Simulation summary

compound	space group	case	theory	remark	result
TiMo$_{5}$	P$\bar{3}$m1	-	PBEsol	-	resistivity at 300 K 5.7 μΩ cm
MgSn$_{3}$S$_{2}$Se$_{2}$	R3m	-	HSEsol	-	volume 23.6 Å³ per atom
Sc$_{4}$BiSb$_{3}$Te$_{4}$	I4mm	cell parameters taken from Sc$_{4}$BiSb$_{3}$Se$_{4}$	OFR2	-	density of states within about 0.4 eV of the Fermi level 0.394 states/eV per atom
HgSnF$_{6}$	R$\bar{3}$	-	DD-r2SCANH	-	computed smallest direct gap 7.363 eV
Zn4SnGeO8	C2/m	-	PBEsol	-	volume 11.1 Å³ per atom
La$_{3}$MgN	P4/mmm	-	LDA	-	energy of formation -0.69 eV per atom
SrPbO$_{2}$	Pmmn	-	MACE-MPA-0 (machine-learned potential)	doubtful: it relaxed to a cell whose proportions differ from the given one's by over 8%	volume 23.5 Å³ per atom
Ga2AsN	P-4m2	-	HSE06	doubtful: it includes the strain energy of another functional's geometry	energy of mixing from GaAs and GaN in the F-43m structure 355.0 meV/atom
CaZrSi$_{2}$O$_{7}$	C2	-	HSE06	-	computed band gap 6.59 eV
PdIn$_{2}$	I4/mcm	-	PBEsol	-	energy of formation -0.42 eV per atom
Mg$_{2}$CdC$_{3}$N$_{6}$	C2/m	-	r2SCAN	-	computed band gap 3.41 eV
La$_{6}$MnZnN$_{2}$	I4/mmm	+1.2% isotropic strain within the (110) plane	MACE-MPA-0 (machine-learned potential)	-	volume 25.0 Å³ per atom
Ir$_{2}$In$_{2}$B	Immm	under 1.5 GPa pressure	LDA	-	density of states within about 0.2 eV of the Fermi level 0.313 states/eV per atom
Rb4AlGa3Si2Ge2	Imm2	+2.4% uniaxial strain along [001], other dimensions held	PBEsol	without LO-TO splitting	top optical phonon 411 cm⁻¹
Sr$_{2}$MgS$_{3}$	P$\bar{3}$m1	-	PET-MAD-S 1.6 (machine-learned potential)	-	shear modulus (Hill average) 34.35 GPa; Young's modulus (Hill average) 86.21 GPa; elastic constant C11 96.14 GPa; elastic constant C12 38.67 GPa; elastic constant C13 37.97 GPa; elastic constant C33 106.1 GPa
Al3PAsSb	Cm	-	r2SCAN	-	lattice constant a 13.53 Å; lattice constant b 4.080 Å; lattice constant c 5.768 Å; density 3.557 g/cm³; mean distance to the nearest neighbour 2.439 Å; β of the conventional cell 115.2 °
KLuPo2	P63/mmc	-	r2SCAN	-	volume 37.2 Å³ per atom
NbVW	P4/nmm	-	vdW-DF2	-	density of states within about 0.2 eV of the Fermi level 1.242 states/eV per atom
ScTiCo$_{4}$Al$_{2}$	P4/mmm	-	r2SCAN	-	density of states within about 0.2 eV of the Fermi level 0.414 states/eV per atom; spin polarisation near the Fermi level 94.24 %; largest spin moment on one atom 0.524 μB
In3Ga2N5	R3m	-	r2SCAN	-	lowest optical phonon at the zone centre (negative if imaginary) 55.45 cm⁻¹
TaSi$_{2}$ (tantalum disilicide)	Cmcm	cell parameters taken from ZrSi$_{2}$	r2SCAN	-	lowest optical phonon at the zone centre (negative if imaginary) 39.76 cm⁻¹
SrPdZn$_{2}$	R3m	-	r2SCAN	doubtful	Drude plasma energy (along c) 3.390 eV; resistivity times mean free path, ρλ (along c) 25.67 10⁻¹⁶ Ω m²
K$_{2}$Lu$_{4}$TaNbO$_{12}$	Cm	-	PBE0+SOC	-	computed band gap 6.01 eV
MgCd$_{4}$ZnSe$_{6}$	P3m1	-	r2SCAN	without LO-TO splitting	top optical phonon 306 cm⁻¹
RbLiCd$_{3}$O$_{4}$	Cm	[010] axis strained uniaxially by +0.5%	MACE-MPA-0 (machine-learned potential)	-	energy relative to the unstrained cell 0.084 meV/atom; uniaxial stress, positive in tension 0.326 GPa
TaTi$_{2}$InB	P4/mmm	-	TM	-	density of states within about 0.2 eV of the Fermi level 0.659 states/eV per atom
Zr$_{2}$Co$_{2}$Ag	Immm	-1.5% isotropic strain within the (001) plane	HSE06	doubtful: it relaxed to a cell whose proportions differ from the given one's by over 8%	density of states within about 0.2 eV of the Fermi level 0.528 states/eV per atom; spin polarisation near the Fermi level -3.20 %; largest spin moment on one atom 1.697 μB; energy relative to the unstrained cell 4.231 meV/atom; mean in-plane stress, positive in tension -2.635 GPa
CsLiSnBr$_{4}$Cl$_{2}$	C2	-3% (001) biaxial strain, out-of-plane dimension fixed	DD-RSH-CAM	-	computed band gap 5.29 eV
ZnCdH$_{2}$O$_{2}$F$_{2}$	Pm	-	PBEsol+D3(BJ)	doubtful: it includes the strain energy of another functional's geometry	energy of formation -1.59 eV per atom
SiSH$_{2}$	Cm	-	HSE06	-	computed band gap 2.83 eV
Ti$_{4}$GeSi	I422	-	r2SCAN	-	resistivity at 300 K 28.5 μΩ cm
MgZr$_{2}$Si	P4/mmm	-	SG4	-	volume 18.7 Å³ per atom